Simulation summary

We ran r2SCAN on PdO (palladium oxide) (space group Fm3̄m, cubic) (remark: doubtful: a missing or small moment may come from starting with too little spin, or none) and found that its relative total energy (P42/mmc phase taken as zero) is 492.6 meV/atom.